First-principles data

Calculations on H at the N position in glassy silicon-nitrogen-oxygen (40 at.% Si, 40 at.% N and 20 at.% O) with HSE06 (remark: this method missed its lab check in oxides; a learned potential made the glass; only 3 of 6 sites gave a value) yield a standard deviation of the vertical 0 → +1 trap level above the valence band edge, taken over sites of 0.73 eV.

With r²SCAN, we obtain for amorphous Ge6Se94 (remark: a learned potential made the glass) an ε(0) of 7.756.

Calculations on glassy aluminum silicon hafnium oxynitride (Al<sub>0.45</sub>Si<sub>0.39</sub>Hf<sub>0.16</sub>O<sub>0.833</sub>N<sub>0.628</sub>) with r2SCAN+rVV10 (remark: a learned potential made the glass) yield a dens. of 4.361 g/cm3, an E of 178.307 GPa, an average coordination number of the cations of 4.506, an average nearest-neighbor bond length of 1.859 angstrom and a formation energy E<sub>f</sub> of -2.322 eV/atom.

Calculations on amorphous La52Al48 oxide with r2SCAN+rVV10 (remark: a learned potential made the glass) yield a κ<sub>min</sub> (Cahill-Pohl, 300 K) of 0.88 W m-1 K-1, a Cahill-Pohl minimum thermal conductivity at high temperature of 0.98 W m-1 K-1, a longitudinal sound velocity of 5.10 km s⁻¹ and a shear wave velocity of 2.65 km s⁻¹.

With r2SCAN+rVV10, we obtain for amorphous Zn53Sn39Ga8 oxide (remark: a learned potential made the glass) a dens. of 6.115 g/cm3, an E of 112.061 GPa, an average coordination number of the cations of 5.048, an average nearest-neighbor bond length of 2.026 angstrom and a formation energy E<sub>f</sub> of -1.696 eV/atom.

Calculations on glassy Te<sub>0.4</sub>Si<sub>0.37</sub>Ge<sub>0.23</sub> with r2SCAN+rVV10 (remark: a learned potential made the glass; this method failed its lab check; its conductivities tend to be low) yield an Allen-Feldman thermal conductivity at 100 K of 0.137 W m-1 K-1, an Allen-Feldman thermal conductivity at 150 K of 0.148 W m-1 K-1, an Allen-Feldman thermal conductivity at 200 K of 0.154 W m-1 K-1, an Allen-Feldman thermal conductivity at 250 K of 0.156 W m-1 K-1, an Allen-Feldman thermal conductivity at 400 K of 0.160 W m-1 K-1 and an Allen-Feldman thermal conductivity at 500 K of 0.161 W m-1 K-1.

With r2SCAN+rVV10, we obtain for glassy tin indium oxide (In/(Sn+In) = 0.36) (remark: a learned potential made the glass) a harmonic heat capacity at 500 K of 0.431 J/g·K and a harmonic heat capacity at 600 K of 0.445 J/g·K.

Calculations on C at the Si position in glassy lanthanum-silicon-oxygen (18.2 at.% La, 18.2 at.% Si and 63.6 at.% O) (mean over sites) with HSE06 (remark: this method failed its lab check; a learned potential made the glass; the carrier often lies away from the defect) yield an ε(+1/0) − E<sub>v</sub> of 0.95 eV and an E<sub>c</sub> − ε(+1/0) of 4.88 eV.